Q: What does r²SCAN+D4 give for Hg2Te2Se3S (Cm) (remark: doubtful: it includes the strain energy of another functional's geometry)?
A: The energy of mixing ΔE$_{mix}$ (reference states: HgTeSe$_{2}$ and HgTeS$_{2}$, both in space group C2/m) is 4.002 meV atom⁻¹.

Q: What does PBEsol give for SrCaBi$_{2}$F$_{10}$ (C2) (remark: doubtful: the cell and its end members may not have kept one structure)?
A: The energy of mixing ΔE$_{mix}$ (reference states: SrBiF$_{5}$ and CaBiF$_{5}$, both in space group C2/c) is 2.066 meV atom⁻¹.

Q: What does PBEsol give for Ga$_{5}$As$_{4}$Sb (R3m) (at the lattice parameters of In$_{5}$As$_{4}$Sb)?
A: The frequency of the lowest Γ-point optical mode (negative values denote imaginary frequencies) is 37.80 cm-1.

Task: estimate the LDA result for Sc$_{4}$AuAg$_{3}$ (P4/mmm).
Answer: E$_{form}$ -0.5 eV per atom